Q: What does HSE06@PBE give for a sheet of GaSe (space group P-6m2) (4 layers)?
A: The theoretical minimum direct energy gap is 1.825 eV.
When bulk GaSe (ε, P-6m2) is measured, the smallest direct gap is 2.03 eV (single crystal, optical absorption).

Task: estimate the WC result for a sheet of Hf4Se3STe4.
Answer: vacuum work function 4.8 eV